{"compound": "Ti3Pd4In2 (10-10) surface", "space_group": "P-3m1", "system": "3.8 Å film", "method": "DFT (PBEsol)", "density of states within about 0.2 eV of the Fermi level [states/eV per atom]": 1.061, "spin polarisation near the Fermi level [%]": 3.32, "largest spin moment on one atom [μB]": 0.749}
{"compound": "ordered Hg0.4Zn0.6Se (1 0 0) surface", "space_group": "Imm2", "system": "4.1 Å film", "method": "SevenNet-0 (machine-learned potential)", "surface energy [J/m2]": 0.16}
{"compound": "Sc4Ag2ZnGa (11-20) surface", "space_group": "R-3m", "system": "9.5 Å film", "method": "HISS", "calculated band gap [eV]": 0.00}
{"compound": "SrMgPt2Zn", "space_group": "I-4m2", "system": "Zn_Mg[0], 25-atom cell", "method": "r²SCAN+SOC", "density of states within about 0.4 eV of the Fermi level [states/eV per atom]": 0.344}
{"compound": "HfTi5Nb2N8", "space_group": "I4/mmm", "method": "HSE06 hybrid DFT", "formation energy [eV/atom]": -1.61}
{"compound": "Ca5Ir3O12", "space_group": "P-62m", "system": "P_O (5-fold site), 1 in 24", "method": "HSE06 hybrid DFT", "remark": "doubtful: the average over energy may be far from the value at the Fermi level itself, and can even change the other way", "density of states within about 0.4 eV of the Fermi level [states/eV per atom]": 0.241}
{"compound": "TiVO4", "space_group": "Pmma", "system": "(100) surface, 7.6 Å film", "method": "r2SCAN meta-GGA", "work function [eV]": 5.12}
{"compound": "Cs2U2O7", "space_group": "C2/m", "system": "V_O[0] (3-fold site), 33-atom cell", "method": "r2SCAN meta-GGA", "remark": "doubtful", "net spin moment of the cell [μB]": 2}